Calculated properties

Q: What does harmonic transition-state theory on r2SCAN+rVV10//rev-vdW-DF2 give for CO* → C* + O* on Al/Ru-terminated RuAl(110) (remark: the same calculation in rev-vdW-DF2 missed its lab check on barriers; the slab's lower magnetic state isn't used)?
A: The base-10 logarithm of the forward reaction rate constant in s⁻¹ at 200 °C is -6.2, the base-10 logarithm of the forward reaction rate constant in s⁻¹ at 300 °C is -3.1, the base-10 logarithm of the forward reaction rate constant in s⁻¹ at 400 °C is -0.8, the log10(k_rev/s⁻¹) at 300 °C, per site at unit coverages is -4.5 and the log10 of the reaction probability per incident gas molecule at 300 °C is 0.0.

Task: estimate the HSE06 result for a pair made of a substitutional Be impurity at the B site and H at an interstitial site in BN (boron nitride) in F-43m, no. 216 (charge -1, spin 1/2, about C3v symmetry, nucleus: B with 4 N at 1.54 to 1.59 Å and 1 H at 1.62 Å, 1.62 Å from the atom with the most spin, mean of 3 alike) (remark: this charge is never the stable one; in a test radical the isotropic part was over 25% off the all-electron value).
Answer: A(¹¹B) principal value (smallest in magnitude) -1.34 MHz, ¹¹B principal hyperfine component A2 (intermediate in magnitude) -1.68 MHz, largest-magnitude principal value of the ¹¹B hyperfine tensor 6.05 MHz and core-polarization correction to the ¹¹B Fermi-contact hyperfine coupling 1.24 MHz

Task: estimate the HSE06 result for a pair made of a substitutional In impurity at the Ga site and the N self-interstitial in wurtzite gallium nitride in P63mc, no. 186 (μ_tot(q = +1) = 2 μB, μ_tot(q = 0) = 1 μB, q = 0 in a metastable atomic configuration) (remark: the pair isn't bound at some charges; such values missed their lab check).
Answer: ΔE_rel at q = +1, initial geometry q = 0 1.11 eV, Huang–Rhys factor S for relaxation in charge state +1 from the geometry of charge state 0 36, effective vibrational quantum ħΩ at charge +1 along the generalized coordinate Q between charge states +1 and 0 28 meV, ΔE_rel at q = 0, initial geometry q = +1 0.87 eV, Huang–Rhys factor S for relaxation in charge state 0 from the geometry of charge state +1 22 and effective vibrational quantum ħΩ at charge 0 along the generalized coordinate Q between charge states +1 and 0 35 meV

Task: estimate the harmonic transition-state theory on r2SCAN+rVV10//rev-vdW-DF2 result for the reaction HfBr4* + SiCl3* → HfBr3* + SiBrCl3* on Si-terminated HfSi(210) (axes b < c < a) (remark: the same calculation in rev-vdW-DF2 missed its lab check on barriers; only an estimate, as no saddle converged).
Answer: log10 k_fwd (s⁻¹ per site, unit coverages) at 200 °C -8.9, log10 k_fwd (s⁻¹ per site, unit coverages) at 300 °C -4.9, log10 k_fwd (s⁻¹ per site, unit coverages) at 400 °C -2.0 and log10(k_rev/s⁻¹) at 300 °C, per site at unit coverages 13.1

Q: What does r²SCAN give for an O atom (bonded to 4 In at 2.13 to 2.42 Å) in amorphous In-Ga-O with In:Ga = 3:1 (defect-free, melt-quenched sample 7) (remark: such values missed their lab check; a learned potential made the glass)?
A: The NQCC C_Q for ¹⁷O is 2.42 MHz and the quadrupolar asymmetry is 0.54.

Q: What does r2SCAN+rVV10 give for Ru(0001), with a quarter layer of O in hcp hollows (2×2), after adsorbing 15.9 F per nm² (1.01 nm² cell) (remark: a rebuilt layer, which a real surface needn't reach; from a provisional projection)?
A: The mean ICOHP of the intact back bonds to O, Ru before the modification (lifted surface Ru bonded to 5 F of the added atoms) is -2.11 eV and the mean ICOHP of the intact back bonds to O, Ru after the modification (lifted surface Ru bonded to 5 F of the added atoms) is -2.41 eV.

Task: estimate the G0W0@ωB97X-D3(BJ)//ωB97X-D3(BJ) result for gaseous CoBr (name: cobalt monobromide) (remark: not checked against measurements).
Answer: binding energy of occupied level 1 counted down from the HOMO, degenerate levels counted once 8.2 eV, binding energy of occupied level 2 counted down from the HOMO, degenerate levels counted once 8.8 eV, binding energy of occupied level 3 counted down from the HOMO, degenerate levels counted once 9.5 eV, binding energy of occupied level 4 counted down from the HOMO, degenerate levels counted once 9.5 eV, binding energy of occupied level 5 counted down from the HOMO, degenerate levels counted once 10.1 eV and binding energy of occupied level 6 counted down from the HOMO, degenerate levels counted once 10.6 eV

Q: What does HSE06 give for a pair made of a substitutional Ga impurity at the Zr site and a substitutional Nb impurity at the Zr site in monoclinic zirconium dioxide (charge -1, spin 1/2, about C1 symmetry, nucleus: Zr with 7 O at 2.06 to 2.27 Å, 3.43 Å from the atom with the most spin) (remark: hardly checked against measurements for such a metal; the isotropic part is numerically unsure by about 3 MHz; the isotropic part lacks core polarization)?
A: The ⁹¹Zr isotropic hyperfine coupling constant is -11.8 MHz.

Task: estimate the transition-state theory on r2SCAN+rVV10 result for one Kr atom in a-TiSi2O6 (remark: not checked against measurements; a learned potential made the glass; uncertain by an order of magnitude or more; a real film may be far more permeable).
Answer: median log10 gas permeability over 5 cells (mol·m⁻¹·s⁻¹·Pa⁻¹, dilute limit, 25 °C) -48.3, median log10 gas permeability over 5 cells (mol·m⁻¹·s⁻¹·Pa⁻¹, dilute limit, 200 °C) -35.8, median log10 gas permeability over 5 cells (mol·m⁻¹·s⁻¹·Pa⁻¹, dilute limit, 400 °C) -29.5 and median log10 gas permeability over 5 cells (mol·m⁻¹·s⁻¹·Pa⁻¹, dilute limit, 900 °C) -23.0

Q: What does r2SCAN ΔSCF on r2SCAN+rVV10 geometries give for a surface Cu atom (bonded to 8 Cu, and to Ge of the adsorbate; level with the adsorbate-free surface's top heavy atom) beside reacted GeH4 (split into GeH3 (on Cu) and H (on Cu)) on clean Cu(100) (coverage = 0.99/nm2) (remark: its lab check passed, but had no case like this; other products may be lower)?
A: The Cu 2p3/2 core-level binding energy relative to EF (calibrated against one experimental peak) is 932.72 eV, the EB(Cu 2p3/2) − EB(substrate Cu 2p3/2) is -0.09 eV, the Cu 2p3/2 core-level shift excluding final-state screening, relative to the same line of the substrate is -0.25 eV and the core-hole screening contribution to the Cu 2p3/2 BE shift relative to the substrate signal is 0.16 eV.

Task: estimate the HSE06 on r2SCAN geometries result for the 18 Zn atoms in amorphous In-Ga-Zn-O (In:Ga:Zn = 1:2:1) (defect-free, melt-quenched sample 5) (remark: such values missed their lab check; a learned potential made the glass).
Answer: average magnitude of the ⁶⁷Zn quadrupole coupling constant C_Q over all Zn atoms 18.4 MHz, ⟨abs(C_Q)⟩ of ⁶⁷Zn over the 13 sites with 4 Zn–O bonds each 19.3 MHz and ⟨abs(C_Q)⟩ of ⁶⁷Zn over the 5 sites with 5 Zn–O bonds each 15.8 MHz

Task: estimate the r2SCAN on HSE06 geometries result for Au at a substitutional site in diamond-cubic germanium (at the measured lattice, charge 0, spin 1/2, about Cs symmetry, nucleus: Ge with 4 Ge at 2.45 to 2.49 Å, 4.55 Å from the atom with the most spin, mean of 2 alike) (remark: sensitive to the k-mesh).
Answer: net spin within the atom's Voronoi cell 0.015 electrons

Task: estimate the LAK on r2SCAN geometries result for an O atom (bonded to 2 In and 2 Zn; 3.49 Å from the defect) at an O vacancy with one H 2.9 Å away (charge -1; as H on metal; the missing O was bonded to 1 Ga and 3 Zn; the metals nearest to the vacant site are Zn at 1.7 Å, Ga at 1.7 Å, Zn at 1.7 Å, Zn at 2.6 Å and Zn at 2.9 Å) in amorphous In-Ga-Zn oxide (In:Ga:Zn = 1:3:6) (remark: such values missed their lab check; a learned potential made the glass; metals trap two of the electrons, and in HSE06 such forms are almost never as stable as charge +1).
Answer: NQCC C_Q for ¹⁷O -1.97 MHz

Task: estimate the ωB97M-V//ωB97X-D3(BJ) result for gaseous RhCp(vtms) (name: (cyclopentadienyl)(vinyltrimethylsilane)rhodium).
Answer: ΔE_relax (cation, neutral geometry → cation geometry) -0.34 eV

Task: estimate the harmonic transition-state theory on RPBE//rev-vdW-DF2 result for the reaction Ni(CH2CHCH2)(Cp)* → Ni(CH2CHCH2)* + (Cp)* on Si-terminated NiSi2(111) precovered with 5.2 CH3 per nm² (supercell area of 1.15 nm²) (remark: DFT didn't follow the whole path; may be too fast, as any rise to the separated fragments isn't counted).
Answer: log10(reaction probability per collision from the gas) at 300 °C, site blocking by the layer ignored -21.9

Q: What does ωB97M-V/C-PCM//B3LYP-D4 give for the aqueous cleavage of the Al-O bond of Al(OH)2(H2O)-OSi(OH)3 (a cluster model of a silicate of Al) by acid hydrolysis with H3O⁺ (3 further explicit waters, etchant at 1 mol/L, hydrolysis) (remark: this method missed its lab check; includes the metal's uptake of water; the metal may hold too few waters; forms with a further bridge, which can be much lower, were left out)?
A: The G(reactant complex) − G(separated reactants) at 25 °C is -38.5 kJ/mol and the relative Gibbs energy of the post-reaction complex (25 °C, separated reactants as zero) is -4.0 kJ/mol.